Task: estimate the SevenNet-l3i5 (machine-learned potential) result for rhombohedral lithium aluminum tin oxide (LiAlSn$_{2}$O$_{6}$) (No. 146).
Answer: E$_{form}$ -2.0 eV/atom

Task: estimate the WC result for hexagonal gallium aluminum nitride (Ga$_{2}$AlN$_{3}$) (No. 186) (remark: doubtful: it includes the strain energy of another functional's geometry).
Answer: E$_{form}$ -0.8 eV/atom

Q: What does PET-OMat-S (machine-learned potential) give for Cd3SeTe2 (P-6m2)?
A: The E$_{form}$ is -0.3 eV/atom.

Q: What does LAK give for trigonal CrCdSTe (No. 156) (remark: doubtful: it includes the strain energy of another functional's geometry)?
A: The E$_{form}$ is -0.4 eV/atom.

Task: estimate the PET-MAD-S 1.6 (machine-learned potential) result for tetragonal LiCu$_{4}$PAs$_{2}$ (No. 123).
Answer: E$_{form}$ 0.0 eV/atom

Task: estimate the DFT (PBEsol) result for tetragonal TaNb$_{2}$Co$_{3}$ intermetallic (No. 123) (ferromagnetic configuration).
Answer: E$_{form}$ -0.1 eV/atom

Task: estimate the DFT (PBE) result for monoclinic tin cadmium oxide (SnCdO$_{2}$) (No. 8) (Cm chemical order, 33% hetero-pairs).
Answer: E$_{form}$ -1.1 eV/atom

Q: What does DFT (r2SCAN) give for tetragonal Ti$_{2}$CuAl intermetallic (No. 123)?
A: The E$_{form}$ is -0.3 eV/atom.

Q: What does DFT (PBEsol) give for orthorhombic Cu$_{2}$Nb$_{3}$S$_{6}$Te (No. 38)?
A: The E$_{form}$ is -0.9 eV/atom.

Task: estimate the DFT (PBEsol) result for monoclinic Y$_{3}$LuSi$_{6}$N$_{8}$O$_{6}$ (No. 8).
Answer: E$_{form}$ -2.2 eV/atom

Task: estimate the DFT (PBEsol) result for tetragonal HfSnGe$_{2}$O$_{8}$ (No. 82).
Answer: E$_{form}$ -2.2 eV/atom

Task: estimate the MACE-MPA-0+D3(BJ) (machine-learned potential) result for orthorhombic zirconium silicate (No. 44).
Answer: E$_{form}$ -3.0 eV/atom
When ZrSiO4 (zircon, I41/amd) is measured, the formation enthalpy is -2031.5 kJ/mol, or -3.5092 eV/atom (298 K).

Q: What does SevenNet-0 (machine-learned potential) give for orthorhombic magnesium zirconium oxide (Mg$_{3}$Zr$_{2}$O$_{7}$) (No. 36)?
A: The E$_{form}$ is -3.0 eV/atom.

Q: What does AM05 give for YSc2InN4 (Pmm2) (remark: doubtful: it includes the strain energy of another functional's geometry)?
A: The E$_{form}$ is -1.5 eV/atom.

Task: estimate the rSCAN result for MoCl6 (Im-3m) (remark: doubtful: it includes the strain energy of another functional's geometry).
Answer: E$_{form}$ -0.9 eV/atom

Task: estimate the optB88-vdW result for orthorhombic Fe$_{2}$PdPtNi$_{4}$ intermetallic (No. 25) (remark: doubtful: it includes the strain energy of another functional's geometry).
Answer: E$_{form}$ -0.1 eV/atom

Q: What does DFT (PBEsol) give for Hg5SSe2Te2 (Imm2)?
A: The E$_{form}$ is -0.2 eV/atom.

Q: What does DFT (PBE) give for rhombohedral scandium indium nitride (Sc$_{6}$InN$_{7}$) (No. 166) (remark: doubtful: it includes the strain energy of another functional's geometry)?
A: The E$_{form}$ is -1.8 eV/atom.

Q: What does DFT (LDA) give for SnSrHf2O6 (P4/mmm) (remark: doubtful: it includes the strain energy of another functional's geometry)?
A: The E$_{form}$ is -3.4 eV/atom.

Task: estimate the PET-OMat-S (machine-learned potential) result for Au4CoIn2Sn (Pmm2).
Answer: E$_{form}$ 0.0 eV/atom

Q: What does DFT (LDA) give for trigonal SnSeTe (No. 156)?
A: The E$_{form}$ is -0.2 eV/atom.

Task: estimate the PET-MAD-S 1.6 (machine-learned potential) result for rhombohedral Ga$_{2}$Al$_{2}$SbAs$_{3}$ (No. 160).
Answer: E$_{form}$ -0.5 eV/atom

Task: estimate the WC result for trigonal TiSiC$_{2}$ (No. 156) (remark: doubtful: it includes the strain energy of another functional's geometry).
Answer: E$_{form}$ -0.1 eV/atom

Task: estimate the optB88-vdW result for monoclinic hafnium tungsten sulfide (HfWS$_{4}$) (No. 12) (remark: doubtful: it includes the strain energy of another functional's geometry).
Answer: E$_{form}$ -1.2 eV/atom

Task: estimate the DFT (r2SCAN) result for SnCO4 (C2/m).
Answer: E$_{form}$ -1.1 eV/atom

Q: What does DFT (LDA) give for orthorhombic Ag$_{5}$In intermetallic (No. 25)?
A: The E$_{form}$ is 0.0 eV/atom.

Task: estimate the DFT (PBEsol) result for rhombohedral InGaNAs (No. 160).
Answer: E$_{form}$ -0.1 eV/atom

Q: What does DFT (PBE) give for orthorhombic GeSn$_{8}$C (No. 44)?
A: The E$_{form}$ is 0.3 eV/atom.

Q: What does PET-OMat-S (machine-learned potential) give for monoclinic platinum ruthenium nickel silicide (PtRu$_{2}$NiSi$_{4}$) (No. 6)?
A: The E$_{form}$ is -0.6 eV/atom.

Q: What does DFT (r2SCAN) give for MnFePt6 (P4/mmm) (remark: doubtful: it includes the strain energy of another functional's geometry)?
A: The E$_{form}$ is -0.4 eV/atom.

Task: estimate the DFT (r2SCAN) result for Ge2Ga2Te5 (P-3m1) (remark: doubtful: it includes the strain energy of another functional's geometry).
Answer: E$_{form}$ -0.1 eV/atom

Q: What does DFT (PBE) give for tetragonal Zr$_{5}$CN$_{4}$ (No. 87)?
A: The E$_{form}$ is -1.6 eV/atom.